At the r²SCAN level, the 237Np Mössbauer resonance in NpO₃Sr (space group Imma, orthorhombic) shows a Np IS vs. NpAl₂ of -10 mm/s.
According to r²SCAN, the 237Np Mössbauer resonance in Li₂NpO₄ (space group Pnma, orthorhombic) has a Np IS vs. NpAl₂ of -60 mm/s.
According to r²SCAN, the 237Np Mössbauer resonance in NpO₆Sr₂U (space group P2₁/c, monoclinic) has a Np IS vs. NpAl₂ of -8 mm/s.
According to r²SCAN, the 237Np Mössbauer spectrum of SrRhNpO6 (space group P-31c) has a Np IS vs. NpAl₂ of -76 mm/s.
According to r2SCAN+rVV10, the 237Np Mössbauer resonance in CsNpSe₂ (space group P6₃/mmc, hexagonal) has a Np IS vs. NpAl₂ of 25 mm/s.
At the r²SCAN level, the 237Np Mössbauer spectrum of Ba3U2NpO9 (space group P-3m1) shows a Np IS vs. NpAl₂ of -11 mm/s.
At the r²SCAN level, the 237Np Mössbauer resonance in KNa₂NpO₅ (space group Immm, orthorhombic) shows a Np IS vs. NpAl₂ of -83 mm/s, a Np quadrupole interaction eQV_zz of -108.25 mm/s, a neptunium electric field gradient (Vzz) of -55.3 ×10²¹ V/m² and an EFG asymmetry parameter η at the Np site of 0.00.
According to r²SCAN, the 237Np Mössbauer resonance in Cs₂F₆NaNp (space group Fm3̄m, cubic) has a Np IS vs. NpAl₂ of 34 mm/s.
At the r²SCAN level, the 237Np Mössbauer resonance in Cd₂MgNpO₆ (space group P2₁/c, monoclinic) shows a Np IS vs. NpAl₂ of -63 mm/s.
According to r²SCAN, the 237Np Mössbauer resonance in CdNpO₆Rb₂ (space group Fm3̄m, cubic) has a Np IS vs. NpAl₂ of -87 mm/s and a Np quadrupole interaction eQV_zz of 0.00 mm/s.
According to r²SCAN, the 237Np Mössbauer resonance in Cl₆HgNpRb₂ (space group R3, rhombohedral) has a Np IS vs. NpAl₂ of -5 mm/s.
According to r²SCAN, the 237Np Mössbauer spectrum of Ca2NpMoO6 (space group P21/c) has a Np IS vs. NpAl₂ of -32 mm/s.